Computed values

| crystal | space group | case | method | remark | result |
|---|---|---|---|---|---|
| monoclinic CO₆Si₂ | C2 | Hᵢ⁰, 36-atom cell | DFT-LDA | - | largest displacement of a host atom 0.927 Å |
| rhombohedral Ag₃Au | R3̄m | (112̄0) surface, 5.8 Å film | MACE-MPA-0 (machine-learned potential) | - | specific surface energy 0.83 J/m^2 |
| rhombohedral HfNOTi | R3m | - | MACE-MPA-0 (machine-learned potential) | - | modulus of rigidity (Hill average) 77.40 GPa; Hill Young's modulus EH 206.1 GPa; c11 304.0 GPa; c12 147.5 GPa; c13 159.9 GPa; c33 291.9 GPa |
| tetragonal TaV₂ | I4₁/amd | under -1.5% of biaxial strain in the (001) plane | r²SCAN | doubtful: the average over energy may be far from the value at the Fermi level itself, and can even change the other way | DOS near EF (about ±0.4 eV) 0.937 states/eV per atom |
| tetragonal Mg₃O₄Zn | I4/mmm | - | DFT-LDA | - | theoretical lowest direct bandgap 3.344 eV |
| Au3In | Pmmn | (100) surface, 4.7 Å film | GGA-PBE | - | workfunction 4.63 eV |
| trigonal CdSSeZn | P3m1 | (112̄0) surface, 8.1 Å film | GGA-PBE | - | electron affinity (EA) 3.96 eV |
| AgIn | - | film, in (100) orientation,, about 7 Å thick (on the ordered crystal's own axes), with Ga for the outermost In | GGA-PBE | - | DOS near EF (about ±0.2 eV) 0.377 states/eV per atom |